First-principles data

At the HSE06 ΔSCF on r2SCAN+rVV10 geometries level, an N atom (in a molecule with no bond to the surface; bonded to H and 2 C; accepting an H bond from O) of intact adsorbed HNMe2 on amorphous SiO2 with 4.1 OH per nm² (coverage 0.69 per nm²) (remark: its lab check passed, but had no case like this; one small patch, and a learned potential made the glass; the surface is metastable, as it has a lower form; at best metastable, as a reacted form is lower) shows a N 1s BE (vs. E_vac of the adsorbate-free surface, one-point calibration to experiment) of 405.92 eV. At the HSE06 level, a vacancy–W defect pair (VHf–WHf) in monoclinic HfO2 (ground-state configuration in each charge state) (remark: it may have changed its form; not checked against measurements) shows a formation enthalpy change of the defect in charge state -2 with -2% equibiaxial strain in the (001) plane, Fermi energy at the valence-band edge of 64 meV. At the RPBE//rev-vdW-DF2 level, CH3NCNCH3(ads) on CoSi2(111) with Si termination (remark: the same calculation in rev-vdW-DF2 missed its lab check) shows a chemisorption or physisorption energy (negative if bound) of -1.29 eV and a reaction energy to form it from the gases CH4, NH3 and H2 of 4.42 eV. According to PBEsol on HSE06 geometries, Ga on Zn's site next to Zn on Ga's site in InGaZnO4 [P2/m] (Ga and Zn ordered in rows, charge +1, spin 1/2, about C1 symmetry, nucleus: Ga with 5 O at 1.88 to 2.01 Å, 1.95 Å from the atom with the most spin) has a ⁶⁹Ga nuclear quadrupole coupling eQV_zz/h of 16.3 MHz and a local spin population from Voronoi analysis of -0.005 electrons.